Simulation summary

compound & space group & theory & electron-phonon resistivity at 300 K [μΩ cm] \\
\hline
Mn$_2$Ge & P$\bar{6}$2m, #189 & PBEsol & 38.0 \\